r²SCAN+rVV10 predicts that the etch step (*GeCl)(*Si)2SiCl + HCl(g) → (*GeCl)(*Si)SiCl2 + *SiH (HCl breaking the Si-Si back bond) on Si0.5Ge0.5(100)-(2×1), with one Cl on each dimer atom (at the Si that starts bonded to Cl at 2.05, Si at 2.34, Si at 2.36 and Ge at 2.47 Å, whose 2.36 Å bond breaks, 1.22 nm² cell) (remark: one random arrangement of the alloy) has a Si-Cl distance at the transition state (a bond that the reaction forms) of 2.80 Å, a Si-H distance at the transition state (a bond that the reaction forms) of 1.69 Å, a scissile Cl–H bond length in the transition structure of 1.82 Å, a scissile Si–Si bond length in the transition-state geometry of 2.75 Å and a lower bound on the magnitude of the TS imaginary frequency of 481 1/cm.
r²SCAN+rVV10 gives the etch step (*CH2)SiF(CH3)2 + HCl(g) → *CH3 + SiClF(CH3)2(g) (HCl breaking the last Si-C back bond) on α-cristobalite SiO2(101) with 4.9 single silanols per nm² (1.63 nm² cell) a Si-Cl distance at the transition state (a bond that the reaction forms) of 2.50 Å, a C-H distance at the transition state (a bond that the reaction forms) of 1.26 Å, a scissile Cl–H bond length in the transition structure of 1.74 Å, a scissile Si–C bond length in the transition structure of 2.13 Å and a lower bound on the magnitude of the TS imaginary frequency of 389 1/cm.